{"compound": "methylated a-SiO2 slab modeling SiOCH, bearing 2.8 Si-CH3 groups and 1.4 OH groups per nm²", "system": "reaction BuSH → SBu* + H* (by S-H scission, opening one of the surface's Si-O bonds; BuSH = butanethiol), 1.45 nm² supercell", "method": "r2SCAN+rVV10", "remark": "one patch of a glass that a learned potential made; the slab may have a lower form", "final-state (FS) bond length of the new H–O bond [Å]": 0.97, "final-state (FS) bond length of the new S–Si bond [Å]": 2.10}
{"compound": "diamond-cubic Ge", "space_group": "Fd-3m", "system": "Re_{Ge}, q = -1, defect density 1×10²⁰ cm⁻³, without phonon-carrier scattering", "method": "PBEsol (partly with r2SCAN force constants) + T-matrix and Boltzmann transport", "remark": "the same calculation in r2SCAN missed its lab check on dopants that give free carriers; the host's gap nearly or wholly closes in this functional", "phonon thermal conductivity at 300 K with the defect's mass mismatch but unchanged force constants [W/(m·K)]": 35.0, "lattice thermal conductivity at 300 K with defect scattering from force-constant changes only [W/(m·K)]": 37.6}
{"compound": "hydroxyl-terminated α-Al2O3(0001), 15.3 bridging OH per nm²", "system": "reaction O-H* + O-WF5* → (O)2WF4* + HF (later ligand exchange; following O-H* + WF6 → O-WF5* + HF; the grafted W is bonded to one O of the surface), 1.37 nm² surface cell", "method": "RPBE//r2SCAN+rVV10", "remark": "r2SCAN+rVV10 missed its lab check on barriers", "Ea [eV]": 1.82, "reverse reaction barrier relative to the adsorbed product state [eV]": 1.80}
{"compound": "m-ZrO2", "system": "Cr_{Zr}, spin magnetic moments of 1 and 2 μB in charge states +1 and 0, respectively", "method": "HISS + one-dimensional multiphonon theory with HSE06 coupling", "remark": "the carrier changes its orbital on the way; the host also self-traps holes; from an extrapolated curve; such values missed their lab check badly, and real capture can be far faster", "hole capture cross section by direct multiphonon emission at 300 K for the defect in charge state 0 [cm²]": 4.6e-16}